DFT results

1. ordered Cs0.5Rb0.5Br [P4/mmm, tetragonal]: SevenNet-l3i5 (machine-learned potential) bulk modulus B 14 GPa
2. TiGeSi [F222], (110) surface, 8.4 Å film: r²SCAN vacuum work function 4.00 eV